{"formula": "Ca₆ZnGa", "sg": "I4/mmm", "case": "(100) slab, 7.8 Å thick film", "xc": "PBEsol", "work function [eV]": 2.99}
{"formula": "Fe2Pd8Sb", "sg": "C2/m", "case": "(100) surface, 13.3 Å film", "xc": "PBEsol", "work function [eV]": 4.52}
{"formula": "La₃Pd₂Si₂N₃", "sg": "I4/mmm", "case": "(100) slab, 3.9 Å thick film", "xc": "r²SCAN+SOC", "work function [eV]": 2.66}
{"formula": "WPd₂", "sg": "Immm", "case": "(100) slab, 6.9 Å thick film", "xc": "r²SCAN+SOC", "work function [eV]": 4.68}
{"formula": "WNiSi", "sg": "Pnma", "case": "(001) slab, 3.5 Å thick film", "xc": "BEEF-vdW", "work function [eV]": 4.48}
{"formula": "Co2ZnSn4", "sg": "R-3m", "case": "(10-11) surface, 3.6 Å film", "xc": "HSE06", "work function [eV]": 4.31}
{"formula": "MgAgSn", "sg": "F4̄3m", "case": "(110) slab, 9.1 Å thick film", "xc": "r²SCAN+SOC", "work function [eV]": 4.39}
{"formula": "corundum-type vanadium trioxide", "case": "(101̄1) slab, 4.0 Å thick film", "expt.": "V2O3 (R-3c): work function = 4.9 eV (average for clean surface)", "xc": "r²SCAN+D3(BJ)", "work function [eV]": 4.14}
{"formula": "Co₂PdNi₄", "sg": "R3̄m", "case": "(112̄0) slab, 6.3 Å thick film", "xc": "PBEsol", "work function [eV]": 4.63}
{"formula": "Ca2Pd2Cu", "case": "(100) film, about 7 Å thick (on the ordered crystal's own axes), with Ba for the outermost Ca", "xc": "mBEEF", "work function [eV]": 2.53}
{"formula": "BaSnBi₂", "sg": "Cmcm", "case": "(010) slab, 12.3 Å thick film", "xc": "PBEsol", "work function [eV]": 2.94}
{"formula": "Mg₂Ag₃In", "sg": "Cmmm", "case": "(010) slab, 20.8 Å thick film", "xc": "r2SCAN", "work function [eV]": 4.30}